DFT results

Arsenic on the selenium site in rhombohedral ordered MgSe0.25Te0.75 (R3m) (site fraction 1/4) was studied in AM05 (remark: doubtful: it includes the strain energy of another functional's geometry), where its substitutional energy equals 2.75 eV.
Within r2SCAN+rVV10, indium on the gold site (site 2 of 3) in orthorhombic La2Au4AgGa3 (C222) (site fraction 1/12) is found to have a substitutional energy of 0.21 eV.
Within HSE, magnesium on the scandium site (8-fold site) in tetragonal YSc4Ir5 (P4/mmm) (site fraction 1/16) (remark: doubtful: it includes the strain energy of another functional's geometry) is found to have a substitutional energy of 1.36 eV.
Within AM05, lead on the tin site in tetragonal tin(II) oxide (site fraction 1/16) (remark: doubtful: it includes the strain energy of another functional's geometry) is found to have a substitutional energy of 0.33 eV.
Na substituting for Sr in Sr2Pd4GeAs3 (C222) (1 in 6) was studied in HSE (remark: doubtful: it includes the strain energy of another functional's geometry), where its substitutional energy equals 2.05 eV.
Within TPSS, titanium on the niobium site (site 4 of 4) in triclinic MgNb4O10 (P1) (site fraction 1/8) (remark: doubtful: it includes the strain energy of another functional's geometry) is found to have a substitutional energy of -1.18 eV.
Within r²SCAN, scandium on the tantalum site (6-fold site) in rhombohedral Ta3C2 (R-3m) (site fraction 1/21) is found to have a substitutional energy of -0.89 eV.
Within HSE, antimony on the arsenic site (site 2 of 3) in tetragonal Ga5Al2PAs6 (I-4m2) (site fraction 1/12) is found to have a substitutional energy of 0.69 eV.
Magnesium on the germanium site in D019 Mn3Ge (site fraction 1/6) was studied in GGA-PBEsol, where its substitutional energy equals 2.42 eV.
Phosphorus on the tellurium site in trigonal Hf3S3Se2Te (P3m1) (site fraction 1/4) was studied in DFT-LDA (remark: doubtful: it includes the strain energy of another functional's geometry), where its substitutional energy equals 0.73 eV.
Manganese on the cobalt site in inverse Heusler Fe2CoGe (site fraction 1/8) was studied in vdW-DF2 (remark: doubtful: it includes the strain energy of another functional's geometry), where its substitutional energy equals 0.23 eV.
S substituting for Te in Rb2TeCl2Br4 (I4/m) (1 in 4) was studied in DFT-LDA (remark: doubtful: it includes the strain energy of another functional's geometry), where its substitutional energy equals 1.37 eV.
Within GGA-PBEsol, bismuth on the selenium site in a sheet of ordered GaSe0.5S0.5 (site fraction 1/8) is found to have a substitutional energy of 2.45 eV.
Within r²SCAN, Bi substituting for Pt in Pt2Si (I4/mmm) (1 in 32) is found to have a substitutional energy of 4.43 eV.
Within GGA-PBEsol, nickel on the gallium site in hexagonal SrGaSi (P-6m2) (site fraction 1/8) is found to have a substitutional energy of -0.37 eV.
Within MACE-MPA-0+D3(BJ) (machine-learned potential), sulfur on the oxygen site (site 2 of 3) in monoclinic KInGe2O6 (C2/c) (site fraction 1/24) is found to have a substitutional energy of 3.00 eV.
Iron on the tin site in hexagonal Ti2Sn (P63/mmc) (site fraction 1/12) was studied in HSE, where its substitutional energy equals 2.45 eV.
Gallium on the aluminum site in tetragonal Ti2WAl (P4/mmm) (site fraction 1/8) was studied in GGA-PBEsol, where its substitutional energy equals -0.25 eV.
Iridium on the vanadium site in A15 V3Co (site fraction 1/24) was studied in TM (remark: doubtful: it includes the strain energy of another functional's geometry), where its substitutional energy equals -0.54 eV.
Manganese on the aluminum site in fluorite-type platinum dialuminide (Fm-3m) (site fraction 1/16) was studied in vdW-DF-C09 (remark: doubtful: it includes the strain energy of another functional's geometry), where its substitutional energy equals 1.71 eV.
Within HSE, chlorine on the fluorine site (4-fold site) in rhombohedral Na2ScAgF6 (R3) (site fraction 1/24) is found to have a substitutional energy of 2.29 eV.
Within optPBE-vdW, Se substituting for S in GeS2 (P42/nmc) (1 in 16) is found to have a substitutional energy of 0.36 eV.
Ag substituting for Pd in MoSi2-type Ti2Pd (I4/mmm) (1 in 9) was studied in PET-OMat-S (machine-learned potential), where its substitutional energy equals 1.44 eV.
Within PET-OMAD-S (machine-learned potential), magnesium on the scandium site (site 2 of 3) in monoclinic ordered YSc1.5Al0.5N3 (C2) (site fraction 1/12) is found to have a substitutional energy of 2.70 eV.